Calculated properties

RuLaBa2O6 (C2/m, no. 12) | DFT-r2SCAN | mean phonon frequency (Ba): 88 cm-1 | mean phonon frequency (La): 151 cm-1 | mean phonon frequency (Ru): 263 cm-1 | mean phonon frequency (O): 352 cm-1
HfCl4 (P2/c) | r2SCAN+rVV10 | mean phonon frequency (Hf): 122 cm-1 | mean phonon frequency (Cl): 187 cm-1